Task: estimate the r2SCAN result for an O atom (bonded to 1 In, 1 Ga and 1 Zn; 3.14 Å from the defect) at interstitial H (charge +1; as a hydroxyl; nearest metals Ga at 2.5 Å, In at 2.7 Å, Zn at 2.7 Å, Zn at 2.7 Å and Zn at 2.9 Å) in amorphous oxide with a metal composition of In:Ga:Zn = 1:1:2 (remark: such values missed their lab check; a learned potential made the glass).
Answer: ¹⁷O C_Q 5.20 MHz and quadrupolar asymmetry parameter η$_Q$ 0.52

Task: estimate the r2SCAN with semicore states result for an O atom (bonded to 2 Ga and 1 Zn at 1.81 to 1.97 Å) in amorphous Ga-Zn-O with Ga:Zn = 2:1 (defect-free, quenched sample 7) (remark: such values missed their lab check; a learned potential made the glass).
Answer: ¹⁷O C_Q 5.81 MHz

Q: What does LAK on r2SCAN geometries give for an O atom (bonded to 4 In; 2.83 Å from the defect) at an O vacancy (charge +2; the missing O was bonded to 2 In and 2 Zn; nearest metals Zn at 2.1 Å, In at 2.3 Å, Zn at 2.5 Å, In at 3.0 Å and In at 3.6 Å) in amorphous In-Zn oxide (In:Zn = 1:1) (remark: such values missed their lab check; a learned potential made the glass; includes a lasting rearrangement of the glass)?
A: The ¹⁷O C_Q is 1.28 MHz.

Q: What does r2SCAN give for an O atom (bonded to 1 Ga and 3 Zn; 3.35 Å from the defect) at an O vacancy holding one H (charge +1; as H on metal; the missing O was bonded to 1 Ga and 3 Zn; nearest metals Zn at 1.8 Å, Zn at 1.8 Å, Zn at 2.7 Å, Zn at 2.9 Å and Ga at 2.9 Å) in amorphous oxide with a metal composition of In:Ga:Zn = 1:3:6 (remark: such values missed their lab check; a learned potential made the glass; includes a lasting rearrangement of the glass; the sign means little, as η is near 1)?
A: The ¹⁷O C_Q is -2.30 MHz and the quadrupolar asymmetry parameter η$_Q$ is 0.93.